Simulation summary

According to optB88-vdW on rev-vdW-DF2 geometries, an ordered monolayer of the phosphonic acid C2H7O3P (R-PO(OH)2 → RPO3H* + H*, R = ethyl, H* on a surface anion) on TiO2(101) (anatase, clean surface) (remark: not checked against measurements; a small difference, which magnifies errors; at one density or more, protons moved, so the layer isn't quite the equation's product) has a ΔE per added molecule (3.45 → 5.17 molecules/nm², ΔE < 0 favorable) of -1.6 eV. According to optB88-vdW on rev-vdW-DF2 geometries, an ordered monolayer of the thiol C12H26S (R-SH → RS* + H*, R = dodecyl, H* on a surface anion) on bare rutile SnO2(110) (remark: not checked against measurements; sensitive to the slab's thickness; a small difference, which magnifies errors) has a ΔE per added molecule (2.33 → 3.11 molecules/nm², ΔE < 0 favorable) of -2.7 eV. At the rev-vdW-DF2 level, an ordered monolayer of the thiol C7H8S (R-SH → RS* + ½ H2, R = benzyl) on bare W(110) (remark: not checked against measurements; a small difference, which magnifies errors) shows a ΔE per added molecule (3.54 → 4.04 molecules/nm², ΔE < 0 favorable) of -2.4 eV and a ΔE per added molecule (4.04 → 4.72 molecules/nm², ΔE < 0 favorable) of -2.5 eV. At the r²SCAN+rVV10 level, an inhibitor layer of methanesulfonic acid (bound by MeSO3H → CH3SO3* + ½ H2) on bare TiN(100) (1.78 nm² cell) (remark: this method missed its lab check on layers' densities and losses; its electronic state is in doubt) shows a ΔE_rxn per added molecule, 5.6 → 6.2 nm⁻² of 3.34 eV. At the r²SCAN+rVV10 level, an inhibitor layer of ethanol (bound by EtOH + OH* → C2H5O* + H2O) on OH-terminated amorphous HfO2 (6.7 OH nm⁻²) (1.19 nm² cell) (remark: this method missed its lab check on layers' densities and losses; one patch of a glass that a learned potential made) shows a ΔE_rxn per added molecule, 0 → 0.8 nm⁻² of -0.17 eV, a ΔE_rxn per added molecule, 0.8 → 1.7 nm⁻² of -0.21 eV, a ΔE_rxn per added molecule, 1.7 → 2.5 nm⁻² of -0.16 eV, a ΔE_rxn per added molecule, 2.5 → 3.3 nm⁻² of -0.12 eV, a ΔE_rxn per added molecule, 3.3 → 4.2 nm⁻² of -0.09 eV and a ΔE_rxn per added molecule, 4.2 → 5 nm⁻² of -0.12 eV. According to optB88-vdW//r²SCAN+rVV10, an inhibitor layer of hexafluoroacetylacetone (enol) (bound by Hhfac + OH* → C5HO2F6* + H2O) on SiOCH model surface of methylated a-SiO2 (2.8 Si-CH3/nm², 1.4 OH/nm²) (1.45 nm² cell) (remark: r2SCAN+rVV10 missed its lab check on layers' densities and losses; another form might fill its gaps; one patch of a glass that a learned potential made; the slab may have a lower form; this layer may not form) has a ΔE_rxn per added molecule, 0 → 0.7 nm⁻² of -0.06 eV and a ΔE_rxn per added molecule, 0.7 → 1.4 nm⁻² of 0.80 eV. According to r²SCAN+rVV10, an inhibitor layer of diethyl disulfide (bound by Et2S2 → 2 C2H5S*) on bare (0001) face of ruthenium (1.57 nm² cell) (remark: this method missed its lab check on layers' densities and losses) has a ΔE_rxn per added molecule, 0 → 0.6 nm⁻² of -5.51 eV, a ΔE_rxn per added molecule, 0.6 → 1.3 nm⁻² of -5.22 eV, a ΔE_rxn per added molecule, 1.3 → 1.9 nm⁻² of -5.08 eV, a ΔE_rxn per added molecule, 1.9 → 2.5 nm⁻² of -4.14 eV and a ΔE_rxn per added molecule, 2.5 → 3.2 nm⁻² of -2.22 eV. According to rev-vdW-DF2//r²SCAN+rVV10, an inhibitor layer of ethanethiol (bound by EtSH → C2H5S* + ½ H2) on bare (110) face of molybdenum (1.54 nm² cell) (remark: r2SCAN+rVV10 missed its lab check on layers' densities and losses) has a ΔE_rxn per added molecule, 5.2 → 5.9 nm⁻² of -1.91 eV and a ΔE_rxn per added molecule, 5.9 → 6.5 nm⁻² of -0.78 eV. According to rev-vdW-DF2//r²SCAN+rVV10, an inhibitor layer of phenylphosphonic acid (bound by PhPO3H2 → PC6H6O3* + ½ H2) on bare Cu(111) (1.48 nm² cell) (remark: r2SCAN+rVV10 missed its lab check on layers' densities and losses) has a ΔE_rxn per added molecule, 0 → 0.7 nm⁻² of -1.18 eV, a ΔE_rxn per added molecule, 0.7 → 1.3 nm⁻² of -1.34 eV, a ΔE_rxn per added molecule, 1.3 → 2 nm⁻² of -1.61 eV, a ΔE_rxn per added molecule, 2 → 2.7 nm⁻² of -1.53 eV, a ΔE_rxn per added molecule, 2.7 → 3.4 nm⁻² of -1.55 eV and a ΔE_rxn per added molecule, 3.4 → 4 nm⁻² of -1.51 eV. According to ωB97M-V//r²SCAN+rVV10, an inhibitor layer of butylphosphonic acid (bound by BuPO3H2 + OH* → PC4H10O3* + H2O) on OH-terminated amorphous Al2O3 (7.2 OH nm⁻²) (1.11 nm² cell) (remark: r2SCAN+rVV10 missed its lab check on layers' densities and losses; one patch of a glass that a learned potential made; the slab has a lower form) has a ΔE_rxn per added molecule, 5.4 → 6.3 nm⁻² of 3.70 eV. According to BEEF-vdW on rev-vdW-DF2 geometries, an ordered monolayer of the sulfonic acid C8H18O3S (R-SO3H → RSO3* + H*, R = octyl, H* on a surface anion) on bare monoclinic ZrO2(-111) substrate (remark: not checked against measurements; a small difference, which magnifies errors) has a ΔE per added molecule (2.25 → 4.51 molecules/nm², ΔE < 0 favorable) of -1.3 eV. At the HSE06-D3(BJ)//r²SCAN+rVV10 level, an inhibitor layer of butanethiol (bound by BuSH + NH2* → C4H9S* + NH3) on amorphous Si2N2O substrate exposing 1.7 NH2, 3.4 OH and 3.4 NH sites per square nanometer (1.18 nm² cell) (remark: r2SCAN+rVV10 missed its lab check on layers' densities and losses; another form might fill its gaps; one patch of a glass that a learned potential made; the slab has a lower form; this layer may not form) shows a ΔE_rxn per added molecule, 0.8 → 1.7 nm⁻² of -0.26 eV. According to optB88-vdW on rev-vdW-DF2 geometries, an ordered monolayer of the thiol C10H5F17S (R-SH → RS* + ½ H2, R = 1H,1H,2H,2H-perfluorodecyl) on Ag(111) (clean surface) (remark: not checked against measurements; without the metal adatoms that real thiolates bind; a small difference, which magnifies errors) has a ΔE per added molecule (2.32 → 2.78 molecules/nm², ΔE < 0 favorable) of -2.0 eV and a ΔE per added molecule (2.78 → 3.47 molecules/nm², ΔE < 0 favorable) of -2.1 eV. According to optB88-vdW//r²SCAN+rVV10, an inhibitor layer of aniline (bound by aniline + OH* → C6H6N* + H2O) on Cu2O(100) with 5.6×10¹⁴ cm⁻² bridging OH (copper native oxide model) (1.43 nm² cell) (remark: r2SCAN+rVV10 missed its lab check on layers' densities and losses) has a ΔE_rxn per added molecule, 0 → 0.7 nm⁻² of -0.31 eV, a ΔE_rxn per added molecule, 0.7 → 1.4 nm⁻² of -0.44 eV, a ΔE_rxn per added molecule, 1.4 → 2.1 nm⁻² of -0.48 eV, a ΔE_rxn per added molecule, 2.1 → 2.8 nm⁻² of -0.62 eV, a ΔE_rxn per added molecule, 2.8 → 3.5 nm⁻² of -0.46 eV and a ΔE_rxn per added molecule, 3.5 → 4.2 nm⁻² of -0.62 eV. According to BEEF-vdW on rev-vdW-DF2 geometries, an ordered monolayer of the phosphonic acid C11H25O4P (R-PO(OH)2 → RPO3H* + ½ H2, R = 11-hydroxyundecyl) on Co(0001) (clean surface) (remark: not checked against measurements; a small difference, which magnifies errors) has a ΔE per added molecule (3.17 → 3.81 molecules/nm², ΔE < 0 favorable) of -0.8 eV and a ΔE per added molecule (3.81 → 4.76 molecules/nm², ΔE < 0 favorable) of -3.2 eV. According to r²SCAN+rVV10, an inhibitor layer of (dimethylamino)trimethylsilane (bound by SiMe3(NMe2) + H* → SiC3H9* + C2H7N) on disordered RuO2 layer on Ru(0001), with 3.8 OH per nm² (a model of ruthenium's native oxide) (1.57 nm² cell) (remark: this method missed its lab check on layers' densities and losses; one patch of a glass that a learned potential made) has a ΔE_rxn per added molecule, 0 → 0.6 nm⁻² of -1.12 eV, a ΔE_rxn per added molecule, 0.6 → 1.3 nm⁻² of -1.12 eV, a ΔE_rxn per added molecule, 1.3 → 1.9 nm⁻² of -0.98 eV, a ΔE_rxn per added molecule, 1.9 → 2.5 nm⁻² of -0.50 eV and a ΔE_rxn per added molecule, 2.5 → 3.2 nm⁻² of 0.48 eV.